According to r2SCAN, As at the P position (AsP) (site 5 of 8) in Ga1 In7 P8 in Cm (site fraction 1/16) has a lattice constant a of 27.18 Å, a lattice constant b of 4.143 Å, a lattice constant c of 7.188 Å, a mean distance from the doped site to its 4 nearest neighbours of 2.586 Å and a change in volume per atom of 0.626 %.

At the r2SCAN level, the (1 1 0) surface plane of Fe1 In1 Zr2 in P4/mmm (4.4-Å-thick slab) shows a spin polarisation near the Fermi level of 12.15 %.

At the PBEsol level, Cr at the W position (CrW) in a sheet of Mo1 Te4 W1 (site fraction 1/6) shows an ionization energy of 4.84 eV.

According to MACE-MPA-0+D3(BJ) (machine-learned potential), Bi1 Cl1 Se1 in P2_1/m has a shear modulus (Hill average) of 8.76 GPa, a Young's modulus (Hill average) of 22.73 GPa and a Poisson's ratio (Hill average) of 0.298.

According to r2SCAN, a two-dimensional structure of Ge1 P1 has a lattice constant a of 3.631 Å and a height between the outermost atoms of 4.535 Å.

According to r2SCAN-L, a neutral missing Zr atom (VZr) in In5 Ir1 Zr1 in P4/mmm (28-atom supercell) has a density of states within about 0.4 eV of the Fermi level of 0.362 states/eV per atom.

According to r2SCAN+SOC, Au3 In1 Sn3 in R-3 has a calculated band gap of 0.00 eV.

At the PBEsol level, Hg at the Zn position (HgZn) (site 2 of 2) in Cd2 Mg1 O5 Zn2 in Cm (site fraction 1/6) shows a calculated gap between filled and empty levels of 0.178 eV.